Computed values

r²SCAN predicts that Pt6Ni5P [Immm] has a cell parameter a of 3.943 Å, a lattice parameter b of 6.991 Å, a c of 11.49 Å, a mass per unit volume of 15.68 g cm⁻³, a mean NN distance of 2.530 Å and a shortest interatomic contact of 2.491 Å.
r²SCAN gives YPo [Fm-3m, No. 225] a formation enthalpy of -1.1 eV/atom.